First-principles data

At the DFT (PBEsol) level, a (10-10) film of Zr3Mn3Ge2Si (about 11 Å thick (on the ordered crystal's own axes)) shows a work function of 3.65 eV.
According to DFT (r2SCAN), a slab cut parallel to the (100) plane of Mn2Pt5Zn (~8 Å slab cut parallel to {110} of the cubic parent structure, with Fe occupying the outermost Mn sites) has a work function of 4.73 eV.
At the DFT (r2SCAN) level, the (10-10) surface of hexagonal ZrO in P-62m (12.1 Å film) shows a work function of 3.69 eV.
At the DFT (r2SCAN) level, a (100)-oriented CaCoSi surface in P4/nmm, No. 129 (film 13.5 angstroms in thickness) shows a work function of 3.42 eV.
At the DFT (r2SCAN) level, a (110)-oriented SrNiAl2 surface in Cmcm, No. 63 (film 7.7 angstroms in thickness) shows a work function of 2.87 eV.
According to DFT (r2SCAN), the (001) surface of RuRh5Al6 in Immm (18.9 Å film) has a work function of 4.76 eV.
According to hybrid DFT (HSE06), a (11-20) film of TaWC2 (about 7 Å thick, with Nb for the outermost Ta) has a work function of 4.12 eV.
At the DFT (PBEsol) level, a (100)-oriented AuAg2SiSe4 surface in I-42m, No. 121 (film 5.8 angstroms in thickness) shows a work function of 5.68 eV.